a dielectric-dependent hybrid+SOC predicts that the AgNb₀.₇₅Sb₀.₂₅O₃/Ca₀.₅Pb₀.₅SnO₃ interface, pseudomorphic on SrTiO₃(001) (remark: this method failed a lab check: barrier for electrons) has a conduction band discontinuity ΔEc (positive if higher in the second layer) of 1.26 eV. HSE06+SOC gives In0.6875Al0.3125As/InP on InP(001) a conduction band discontinuity ΔEc (positive if higher in the second layer) of 0.0386 eV, a valence band discontinuity ΔEv (positive if higher in the first layer) of 0.342 eV, a calculated energy gap of the first layer of 1.00 eV and a calculated energy gap of the second layer of 1.38 eV. HSE06+SOC predicts that In0.625Al0.375As0.75Sb0.25/In0.5625Al0.4375As0.75Sb0.25 on GaSb(001) has a conduction band discontinuity ΔEc (positive if higher in the second layer) of 0.0719 eV, a valence band discontinuity ΔEv (positive if higher in the first layer) of 0.0673 eV, a calculated energy gap of the first layer of 0.676 eV and a calculated energy gap of the second layer of 0.816 eV. HSE06+SOC predicts that the CdTe/CdS₀.₀₆₂₅Se₀.₀₆₂₅Te₀.₈₇₅ interface, pseudomorphic on CdTe(001) has a conduction band discontinuity ΔEc (positive if higher in the second layer) of -0.170 eV, a valence band discontinuity ΔEv (positive if higher in the first layer) of 0.0224 eV, a calculated energy gap of the first layer of 1.27 eV and a calculated energy gap of the second layer of 1.12 eV. HSE06+SOC predicts that the InAs₀.₈₇₅Sb₀.₁₂₅/In₀.₅Al₀.₅As₀.₅Sb₀.₅ interface, pseudomorphic on In₀.₆₂₅Al₀.₃₇₅As(001) has a conduction band discontinuity ΔEc (positive if higher in the second layer) of 0.928 eV, a valence band discontinuity ΔEv (positive if higher in the first layer) of 0.00533 eV, a calculated energy gap of the first layer of 0.137 eV and a calculated energy gap of the second layer of 1.07 eV. HSE06+SOC predicts that Si0.53125Ge0.46875/Si0.6875Ge0.28125Sn0.03125 on Ge(001) has a conduction band discontinuity ΔEc (positive if higher in the second layer) of -0.0955 eV, a valence band discontinuity ΔEv (positive if higher in the first layer) of 0.0700 eV, a calculated energy gap of the first layer of 0.646 eV and a calculated energy gap of the second layer of 0.620 eV. HSE06+SOC predicts that the GaAs₀.₄₃₇₅Sb₀.₅₆₂₅/In₀.₅Ga₀.₅As₀.₅Sb₀.₅ interface, pseudomorphic on InP(001) has a conduction band discontinuity ΔEc (positive if higher in the second layer) of -0.192 eV, a valence band discontinuity ΔEv (positive if higher in the first layer) of -0.0922 eV, a calculated energy gap of the first layer of 0.693 eV and a calculated energy gap of the second layer of 0.409 eV. HSE06+SOC predicts that the In₀.₅₆₂₅Ga₀.₄₃₇₅As/In₀.₉₃₇₅Ga₀.₀₆₂₅P interface, pseudomorphic on InP(001) has a conduction band discontinuity ΔEc (positive if higher in the second layer) of 0.330 eV, a valence band discontinuity ΔEv (positive if higher in the first layer) of 0.434 eV, a calculated energy gap of the first layer of 0.601 eV and a calculated energy gap of the second layer of 1.36 eV.